First-principles data

When SnGe₄S₂Te₃ (Cm, No. 8) is calculated with mBEEF (remark: doubtful: it includes the strain energy of another functional's geometry), the E_form is -0.1 eV per atom.
We ran r²SCAN on BaGe₂ (barium digermanide) (P6/mmm, No. 191) and found that its E_form is -0.5 eV per atom.
We ran vdW-DF3-opt2 on Sn₃Cd₃Se₅Te (C2/m, No. 12) (remark: doubtful: it includes the strain energy of another functional's geometry) and found that its E_form is -0.4 eV per atom.
We ran GGA-PBEsol on CaNaClBr₂ (Cmcm, No. 63) and found that its E_form is -2.1 eV per atom.
When the In-Ru compound In₂Ru (P4/mmm, No. 123) is calculated with OFR2 (remark: doubtful: it includes the strain energy of another functional's geometry), the E_form is -0.1 eV per atom.
We ran r²SCAN on the aluminum lithium fluoride AlLiF₆ (Fm3̄m, No. 225) (remark: doubtful: a missing or small moment may come from starting with too little spin, or none) and found that its E_form is -2.5 eV per atom.
When HfMg₂AsO₆ (R3, No. 146) is calculated with GGA-PBEsol, the E_form is -2.5 eV per atom.
We ran r²SCAN+D3(BJ) on ZrHfSe₂Te₂ (C2/m, No. 12) and found that its E_form is -1.3 eV per atom.
We ran r²SCAN on PbCs₂Cl₂At₂ (I4/mmm, No. 139) and found that its E_form is -1.7 eV per atom.
When Cd₃Mg₂Se₄Te (Imm2, No. 44) is calculated with GGA-PBEsol, the E_form is -0.8 eV per atom.
We ran GGA-PBEsol on YRu2Zn3 (P6/mmm) and found that its E_form is -0.2 eV per atom.
When Ir₄BSi (C2/m, No. 12) is calculated with r²SCAN, the E_form is -0.2 eV per atom.
When the Fe-Rh-Al compound FeRh₂Al (P4/mmm, No. 123) is calculated with WC (remark: doubtful: it includes the strain energy of another functional's geometry), the E_form is -0.5 eV per atom.
When the titanium gallium carbide Ti₃GaC₂ (P6₃/mmc, No. 194) is calculated with GGA-PBEsol, the E_form is -0.9 eV per atom.
When Be₄Mg₃S₃Te₄ (R3m, No. 160) is calculated with r²SCAN, the E_form is -0.8 eV per atom.
When SnVPt2Se8 (P2/m) is calculated with r²SCAN (remark: doubtful: it includes the strain energy of another functional's geometry), the E_form is -0.5 eV per atom.
We ran AM05 on the Zr-W-Au compound Zr₂WAu (P4/mmm, No. 123) (remark: doubtful: it includes the strain energy of another functional's geometry) and found that its E_form is -0.2 eV per atom.
We ran PET-OMat-S (machine-learned potential) on the hafnium aluminum nitride HfAlN (P4/nmm, No. 129) and found that its E_form is -1.0 eV per atom.
When VNO₂Cl₆ (Cmmm, No. 65) is calculated with r²SCAN+D3(BJ), the E_form is -0.7 eV per atom.
When the Y-Zn-Al-Ga compound YZn₂AlGa (P222₁, No. 17) is calculated with r²SCAN-L (remark: doubtful: it includes the strain energy of another functional's geometry), the E_form is -0.4 eV per atom.
We ran r²SCAN on the niobium tungsten rhenium selenide Nb₂WReSe₈ (Pmm2, No. 25) (remark: doubtful: it includes the strain energy of another functional's geometry) and found that its E_form is -0.7 eV per atom.
We ran RPA@PBEsol on the vanadium chromium aluminum carbide V₃CrAl₂C₂ (P3m1, No. 156) (remark: doubtful: it includes the strain energy of another functional's geometry) and found that its E_form is -0.5 eV per atom.
When Co₄SSe₃ (Pmn2₁, No. 31) is calculated with DFT-LDA, the E_form is -0.3 eV per atom.
We ran GGA-PBEsol on the cadmium manganese rhenium oxide Cd₂MnReO₆ (Fm3̄m, No. 225) (remark: doubtful) and found that its E_form is -1.2 eV per atom.